DFT results

crystal & symmetry & case & theory & volume [Å³ per atom] \\
\hline
orthorhombic Au1 Pd5 Sn2 & Amm2, No. 38 & under 4 GPa & optB88-vdW & 17 \\